{"compound": "HgCuLi2F8", "space_group": "C2/m", "method": "r2SCAN", "hole mass (along b) [m_e]": 0.84, "hole mass (along c) [m_e]": 8.2, "hole mass (normal to the bc plane) [m_e]": 30}
{"compound": "RaCa2In6O12", "space_group": "P-6", "method": "r2SCAN", "hole mass (in the ab plane) [m_e]": 6.0, "hole mass (along c) [m_e]": 6.4}
{"compound": "ZnFe2As2O10H2", "space_group": "P2_1/c", "method": "r2SCAN+U", "hole mass (at 10° from c) [m_e]": 4.9, "hole mass (along b) [m_e]": 9.8, "hole mass (at 10° from the normal to the bc plane) [m_e]": 17}
{"compound": "PuNp3Na4S8", "space_group": "R-3m", "method": "r2SCAN", "hole mass (in the ab plane) [m_e]": 1.0}
{"compound": "Y2Cs2SeS3", "space_group": "P3m1", "method": "r2SCAN+rVV10", "hole mass (in the ab plane) [m_e]": 0.68}
{"compound": "BiAgO2", "space_group": "P6_3/mmc", "method": "r2SCAN", "hole mass (in the ab plane) [m_e]": 1.6, "hole mass (along c) [m_e]": 0.89}
{"compound": "SnNaRbO3", "space_group": "C2/c", "method": "r2SCAN", "hole mass (along c) [m_e]": 1.6, "hole mass (normal to the bc plane) [m_e]": 8.9, "hole mass (along b) [m_e]": 45}
{"compound": "CoLuO3 perovskite", "method": "r2SCAN+U", "hole mass (along a) [m_e]": 3.9, "hole mass (along c) [m_e]": 8.3, "hole mass (along b) [m_e]": 9.9}
{"compound": "6H-perovskite Ba4Sb2O9", "space_group": "P6_3/mmc", "method": "r2SCAN", "hole mass (in the ab plane) [m_e]": 4.1}
{"compound": "La2MgZnTe5", "space_group": "Cmc21", "method": "r2SCAN+rVV10", "hole mass (along b) [m_e]": 0.39, "hole mass (along c) [m_e]": 1.1, "hole mass (along a) [m_e]": 1.4}
{"compound": "MgMn5CrP6O24", "space_group": "P1", "method": "r2SCAN+U", "hole mass (at 8° from the normal to the ab plane) [m_e]": 3.2, "hole mass (at 6° from [110]) [m_e]": 5.6, "hole mass (at 4° from [1−10]) [m_e]": 17}
{"compound": "C13H11N3O2Os", "space_group": "P-1", "method": "r2SCAN+rVV10", "hole mass (at 23° from [111]) [m_e]": 8.7, "hole mass (at 14° from [1−10]) [m_e]": 12, "hole mass (at 18° from [10−1]) [m_e]": 26}
{"compound": "CdNaCl3", "space_group": "R-3", "method": "r2SCAN+rVV10", "hole mass (in the ab plane) [m_e]": 3.7, "hole mass (along c) [m_e]": 11}
{"compound": "C14H18Cl4", "space_group": "P2_1/c", "method": "r2SCAN+rVV10", "hole mass (at 4° from a) [m_e]": 9.1, "hole mass (along b) [m_e]": 21}
{"compound": "FeAsO4", "space_group": "P6_422", "method": "r2SCAN+U", "hole mass (in the ab plane) [m_e]": 4.1, "hole mass (along c) [m_e]": 6.2}
{"compound": "BeZnSe2", "space_group": "I-42d", "method": "r2SCAN", "hole mass (in the ab plane) [m_e]": 0.65, "hole mass (along c) [m_e]": 0.64}